First-principles data

Task: estimate the HISS result for platinum at an interstitial site in beta-Si3N4 (net spin 0 μB at charge 0 and 1 μB at charge -1) (remark: one charge is never the lowest (negative U); such values missed their lab check).
Answer: vertical emission energy for radiative electron capture at charge state 0 0.53 eV, vertical photoionization energy for electron emission from charge state -1 2.76 eV, vertical PL energy, valence band hole captured by the defect at q = -1 3.87 eV and vertical optical ionization energy, hole to the valence band, initial charge state 0 6.10 eV

Q: What does hybrid DFT (HSE06) give for hafnium-site sodium in baddeleyite-type HfO2 (net spin 2 μB at charge +1 and 1 μB at charge 0) (remark: the same atoms are lower as another defect; such energies were too low in their lab check)?
A: The vertical emission energy for radiative electron capture at charge state +1 is 3.53 eV.

Q: What does HISS give for silicon-site rhenium in α-quartz SiO2 (space group P3221) (net spin 1 μB at charge +2 and 2 μB at charge +1) (remark: such values missed their lab check)?
A: The vertical emission energy for radiative electron capture at charge state +2 is 5.68 eV, the vertical photoionization energy for electron emission from charge state +1 is 8.37 eV, the vertical PL energy, valence band hole captured by the defect at q = +1 is 0.60 eV and the vertical optical ionization energy, hole to the valence band, initial charge state +2 is 3.30 eV.

Q: What does hybrid DFT (HSE06) give for zirconium-site rhenium in monoclinic ZrO2 (space group P21/c) (net spin 2 μB at charge +1 and 3 μB at charge 0) (remark: a lower electronic state was found; the host also self-traps holes; such energies were too low in their lab check)?
A: The vertical PL energy, valence band hole captured by the defect at q = 0 is 1.57 eV and the vertical optical ionization energy, hole to the valence band, initial charge state +1 is 4.62 eV.